low-density a-InGaZnO4 model with ρ = 5.24 g·cm⁻³, H atom (neighbours Zn at 1.74 Å (which has 3 O), In at 1.94 Å (3 O); nearest O at 3.05 and 3.08 Å) at an O vacancy holding one H (charge 0; as H on metal; the missing O was bonded to 2 In and 2 Zn; nearest metals In at 1.8 Å, In at 2.2 Å, Zn at 2.3 Å, Zn at 2.5 Å and Ga at 4.0 Å) by HSE06 on r²SCAN geometries (remark: not checked against measurements; a learned potential made the glass; this form is never the stable one in HSE06) => A_iso(¹H) 138 MHz, smallest-magnitude eigenvalue of the ¹H hyperfine matrix 135 MHz, principal hyperfine parameter A_ii of ¹H (second largest in magnitude) 136 MHz, principal value of A(¹H) with the largest magnitude 143 MHz